DFT results

According to r²SCAN+rVV10, a free-standing (100) film of 6 cation layers cut from body-centred tetragonal (P42/mnm) AlN (indexed on a 5.3 × 5.3 × 3.1 Å cell, 2×1 cell, with 2 H2O taken up on each face per 33 Å² cell) (remark: not checked against measurements) has a tensile (+) or compressive (−) surface stress along the cell's 6.19 Å axis of 2.55 N/m, an in-plane surface stress normal to the 6.19 Å lattice vector (positive = tensile) of 3.15 N/m and an absolute value of the shear surface stress τxy with x parallel to the 6.19 Å lattice vector of 0.34 N/m. At the RPBE//rev-vdW-DF2 level, the reaction H2O* → OH* + H* on Rh(211) precovered with 1.7 (MeCp) per nm² (1.78 nm² cell) (remark: the layer has a lower arrangement that the search missed; counts from the reactant's rearranged layer) shows a reverse activation energy relative to the separately adsorbed products of 1.53 eV. At the optB88-vdW//rev-vdW-DF2 level, an adlayer of atomic O on Al/Ru-terminated RuAl(110) (1.01 nm² cell) (remark: not checked against measurements; the surface itself rearranges; at best metastable in rev-vdW-DF2; may be far too high, as forms that rebuild the surface were set aside) shows an average formation energy per adsorbate at a coverage of 15.8 nm⁻², relative to gas-phase O2 of -3.08 eV. At the r²SCAN level, a Ga atom (bonded to 4 O; 2.98 Å from the defect) at interstitial H (charge -1; as a hydroxyl; nearest metals Ga at 2.4 Å, Ga at 2.5 Å, In at 2.6 Å, Ga at 3.0 Å and Ga at 3.1 Å) in amorphous In-Ga-O with In:Ga = 1:5 (remark: such values missed their lab check; a learned potential made the glass; metals trap two of the electrons, and in HSE06 such forms are almost never as stable as charge +1) shows a ⁷¹Ga quadrupole coupling constant (C_Q) of -12.5 MHz and an EFG tensor asymmetry of 0.76. According to r²SCAN+rVV10, the reaction O-Ti(OEt)3* + H2O → O-Ti(OH)(OEt)2* + EtOH (co-reactant's ligand exchange; following O-H* + Ti(OEt)4 → O-Ti(OEt)3* + EtOH; the grafted Ti is bonded to one O of the surface) on SiO2(101) (α-cristobalite, 4.9 single silanols/nm²) (1.63 nm² supercell) (remark: this method missed its lab check on barriers) has a barrier height ΔE‡ referenced to the adsorbed reactant state of 0.28 eV, an energy of the transition state with respect to the infinitely separated reactants of -0.46 eV, a reverse barrier from the adsorbed products of 0.23 eV and an overall barrier for reaction and desorption, taken as the largest uphill energy difference from any earlier to any later state of 1.05 eV. According to HSE06 on r²SCAN geometries, AlAs (F-43m) with Zn on 3.12% of the Al sites (6.8×10²⁰ cm⁻³) (periodic array of neutral dopants, at the undoped r2SCAN lattice, no spin-orbit coupling) (remark: not checked against measurements) has a ΔEV on doping (host-core aligned) of 0.126 eV, a VBM spectral weight of 94 %, a Zn character of the VBM of 2.7 %, a ΔEC on doping (host-core aligned) of 0.063 eV, a conduction-band-edge spectral weight after doping of 99 % and a fraction of the conduction band edge state on zinc of 1.1 %. At the RPBE at r²SCAN's lattice level, a Si_{In}-Zn_{Ga} pair in CuAu-type In0.5Ga0.5As (In and Ga in alternate (001) planes (the real alloy is mostly random), charge 0, C1 symmetry, local vibrational mode: the highest of 3) shows a harmonic vibrational frequency (64-site supercell, single k-point) of 374 cm^-1. According to HSE06 + transition-state theory with a kT/h prefactor, Si dangling bond back-bonded to two Si and one O near the HfO2/Si(001) interface (0.6 Å into the Si from interface 2, the lower (001) face of Si against HfO2, total charge 0, reaction: Si• + H2O → Si-OH + H) (remark: one path at one site in one model; the released atom ends up bonded, not free; an end point may not be fully relaxed; more than one step, with one saddle converged; not checked against measurements) has a log10 of the backward rate constant in s⁻¹, including ZPE correction, at 125 °C of -3.1 and a log10 of the backward rate constant in s⁻¹, including ZPE correction, at 400 °C of 3.6. According to rev-vdW-DF2, Cl on NbSi2(10-12), Si-terminated and precovered with 13.7 Si adatoms/nm² (surface cell area 1.53 nm²) (remark: this method missed its lab check on clean surfaces; the surface itself rearranges; the layer has a lower arrangement that the search missed) has an adsorption energy E_ads (negative = bound) of -3.68 eV and an E_ads − E_ads(clean surface), positive if weaker of 0.04 eV. At the B2GP-PLYP-D3(BJ)//ωB97X-D3(BJ) level, vapor-phase WCl5(NiPr2) splitting into neutral WCl5 and NiPr2 fragments (remark: not checked against measurements) shows a bond dissociation energy (BDE) at 0 K of 2.37 eV. At the r²SCAN level, an O atom (bonded to 5 Zn; 3.63 Å from the defect) at interstitial H (charge +1; as a hydroxyl; nearest metals Zn at 2.3 Å, Zn at 2.4 Å, Zn at 2.6 Å, Zn at 2.7 Å and Zn at 2.8 Å) in amorphous In-Zn oxide (In:Zn = 1:5) (remark: such values missed their lab check; a learned potential made the glass; includes a lasting rearrangement of the glass) shows a C_Q(¹⁷O) of 2.05 MHz and an EFG tensor asymmetry of 0.87. At the r²SCAN level, a N_{O}-Ta_{Hf} pair in ordered Hf0.5Zr0.5O2 in Pc (polar orthorhombic phase, Hf and Zr in alternate (001) planes, charge +2, on the O site with 2 Hf at 2.04 to 2.13 Å and 1 Zr at 2.17 Å, atom: O with 1 N at 1.55 Å, 1 Ta at 1.97 Å and 1 Zr at 2.23 Å, 1.5 Å from the defect) shows a net Bader charge on O in the ground state of -0.90 e and a defect-induced change in the Bader charge on oxygen of 0.42 e. According to RPBE ΔSCF on r²SCAN+rVV10 geometries, an N atom (bonded to 2 C and Mo, and to Mo of the surface; one of 2 alike) of intact adsorbed Mo(NtBu)2(NMe2)2 on bare (110)-oriented molybdenum surface (adsorbate coverage of 0.65 per nm²) (remark: its lab check passed, but had no case like this; at best metastable, as a reacted form is lower) has an EB(N 1s) (EF = 0, calibrated to one experimental line) of 398.58 eV. At the PBEsol on HSE06 geometries level, an Al_{Y}-V_{O} pair in cubic yttrium sesquioxide (charge +1, spin 1/2, on the Y site with 6 O at a mean 2.28 Å, about C1 symmetry, nucleus: Al with 4 O at 1.83 to 1.88 Å, part of the defect, 3.72 Å from the atom with the most spin) shows a ²⁷Al nuclear quadrupole coupling constant (NQCC) of 3.44 MHz and a spin-up minus spin-down electron count in the atom's Voronoi cell of 0.026 electrons. At the GGA-PBEsol level, the band of the rock of CH3 bonded to N (the higher in wavenumber of 2 such; one mode per cell) at the reacting site after the step SiMe3(NMe2) → SiMe3* + NMe2* on clean InAs(110) slab (cell area 1.6 nm²) (remark: not checked against measurements; the product may have lower forms; rough, from few k-points) shows an integrated IR absorption intensity per cell, summed over both in-plane polarisations of 78 km/mol. According to r²SCAN, an O atom (bonded to 2 In and 2 Zn; 2.89 Å from the defect) at an O vacancy holding two H (charge 0; as two H on metals; the missing O was bonded to 3 In and 1 Zn; nearest metals In at 1.7 Å, Zn at 2.3 Å, In at 2.4 Å, In at 2.7 Å and In at 3.6 Å) in amorphous In-Zn-O with In:Zn = 1:3 (remark: not checked against measurements; a learned potential made the glass; with the core hole its sign may differ) has an initial-state chemical shift of the O 1s binding energy from its mean in the defect-free film of -0.07 eV and an initial-state chemical shift of the O 1s XPS binding energy from the same atom's defect-free value of -0.03 eV. At the RPBE//rev-vdW-DF2 level, the reaction Mo((CH3)3CN)2(N(CH3)2)2* → Mo((CH3)3CN)2(N(CH3)2)* + N(CH3)2* on Si-terminated Mo3Si(110) (remark: the barrier may be far too high, as the path may not begin at the reactant's lowest pose; the reactant is unbound in this method, so this means little) shows an ETS − EIS, with the adsorbed reactant as initial state of 0.41 eV. According to transition-state theory on rev-vdW-DF2//r²SCAN+rVV10, the reaction O-H* + ZnMe2 → O-ZnMe* + CH4 (first ligand exchange) on hydroxylated rutile SnO2(110) at terminal and bridging OH coverages of 4.7 and 4.7 per nm² (1.29 nm² surface cell) (remark: r2SCAN+rVV10 missed its lab check on barriers; sensitive to the slab's thickness) has a log10 of the number of barrier crossings per second per free site from the gas at 1 Torr, 100 °C of -0.1, a log10 of the number of barrier crossings per second per free site from the gas at 1 Torr, 200 °C of 0.2, a log10 of the number of barrier crossings per second per free site from the gas at 1 Torr, 300 °C of 0.4, a log10 of the number of barrier crossings per second per free site from the gas at 1 Torr, 400 °C of 0.6, a log10 of the rate coefficient in s⁻¹ for crossing the barrier out of the adsorbed state at 100 °C of 7.8 and a log10 of the rate coefficient in s⁻¹ for crossing the barrier out of the adsorbed state at 200 °C of 8.7. At the HSE level, a Ni_{Si} center in diamond cubic elemental silicon (-1 charge state with 1 unpaired e⁻) (remark: rough, as its electronic state depends on the k-points) shows an on-site force constant of Ni along the softest direction of 8.0 eV/Å², an on-site force constant of Ni along the intermediate principal axis of 10.0 eV/Å² and a largest eigenvalue of the on-site force-constant matrix of Ni of 15.9 eV/Å². At the transition-state theory with Eckart tunneling on ωB97M-V//ωB97X-D3(BJ) level, the vapor-phase conversion of WH3Cl2 and SiH4 into WH4Cl and SiH3Cl by exchange of ligands (remark: not checked against measurements; strong spin-orbit coupling is left out) shows a decadic logarithm of the fraction of reactive collisions in the infinite-pressure limit at 100 °C of -13.8, a decadic logarithm of the fraction of reactive collisions in the infinite-pressure limit at 200 °C of -11.7, a decadic logarithm of the fraction of reactive collisions in the infinite-pressure limit at 300 °C of -10.4 and a decadic logarithm of the fraction of reactive collisions in the infinite-pressure limit at 400 °C of -9.4. According to RPBE on r²SCAN+rVV10 geometries, a short-circuited Ir(111)/Hf0.5Zr0.5O2(111)/Ir(111) capacitor with the film in the ferroelectric Pca2_1 phase (6 cation planes thick, ordered alloy, fcc Ir strained to fit the film, abrupt single-domain model, polarization counted from cubic fluorite, with 1/2 H added for each outermost cation at its top interface, polarized away from the top interface) (remark: not checked against measurements) has a change in conduction band offset at the top electrode relative to the stoichiometric interface of 0.06 eV. At the RPBE level, in-plane Cu diffusion at the Ir(111)/TiN(111) coincidence interface (N-terminated TiN) (coincidence-site match of 16:13 surface cells, θ = 13.9°, TiN strain 0.8%, 0.8%) (remark: the same calculation in r2SCAN missed its lab check; an idealized interface) shows an excess energy of Cu on a substitutional site over the most favorable Cu configuration there of 0.04 eV and a ΔE of the Cu interstitial or interstitialcy vs. the most stable Cu configuration there of 0.00 eV. According to ωB97X-D3(BJ), gaseous PH2(hmds)⁻ (doublet, in loosely held pieces, anion of: (bis(trimethylsilyl)amino)phosphine) (remark: the ion is at best metastable) has a net atomic charge of phosphorus in the Hirshfeld scheme of -0.12 e and an integrated spin density on the P atom (Hirshfeld partitioning) of 0.70. At the PBEsol on r²SCAN geometries level, a Pd_{i} center in hexagonal Ti2AlN in P63/mmc (remark: not checked against measurements) shows a heat of solution of Pd from bulk palladium of 0.77 eV.